compound; symmetry; theory; result; experimental value
NaLiS; P4/nmm; DFT-HSE06; "theoretical direct band gap 4.20 eV; density 1.97 g/cc; decomposition energy (negative if stable) -8 meV atom⁻¹"; -
BeCMg; P63/mmc; DFT-HSE06; theoretical direct band gap 2.52 eV; -
AgCl6CrCs2; P-3m1; r2SCAN+U+rVV10; theoretical direct band gap 1.89 eV; -
antifluorite Mg2Si; -; DFT-r2SCAN; theoretical direct band gap 2.48 eV; smallest direct gap = 2.17 eV
AlMn2NaO6; R3; DFT-HSE06; theoretical direct band gap 2.85 eV; -
AlPZn4; F-43m; DFT (LDA); theoretical direct band gap 2.05 eV; -
Fe4O5; C2/m; r2SCAN+U; theoretical direct band gap 0.64 eV; -
Ba2O4Tc; Pbam; DFT-HSE06; "theoretical direct band gap 2.68 eV; density 6.47 g/cc; decomposition energy (negative if stable) 217 meV atom⁻¹"; -
ClMnO; P21/m; r2SCAN+U; theoretical direct band gap 1.34 eV; -
pyrite-type MgSe2; -; DFT-r2SCAN; theoretical direct band gap 2.18 eV; -
CaF6Ge; R-3; DFT-HSE06; "theoretical direct band gap 8.83 eV; density 2.90 g/cc; decomposition energy (negative if stable) -60 meV atom⁻¹"; -
Lu2GaAlO6; Ibca; DFT-HSE06; "theoretical direct band gap 5.63 eV; density 7.79 g/cc; decomposition energy (negative if stable) 38 meV atom⁻¹"; -